Simulation summary

r2SCAN on HSE06 geometries predicts that the Cu(Zn)–Li(Zn) center in zinc(II) oxide (charge -1, spin 1/2, about Cs symmetry, nucleus: Cu with 4 O at 1.86 to 2.02 Å, part of the defect and with the most spin) (remark: transition-metal guests' couplings missed their lab check; much of the isotropic part may be the PAW potential's error; the orbital term is left out, and may be large) has an A_iso(⁶³Cu) of -161 MHz.

PBEsol on HSE06 geometries gives the Sc(Hf)–Cu(i) center in m-hafnia (charge +1, spin 1/2, about C1 symmetry, nucleus: Cu with 4 O at 1.90 to 1.93 Å, 1 Sc at 2.51 Å and 1 Hf at 2.59 Å, part of the defect and with the most spin) (remark: transition-metal guests' couplings missed their lab check; much of the isotropic part may be the PAW potential's error; the orbital term is left out, and may be large) an A_iso(⁶³Cu) of -236 MHz.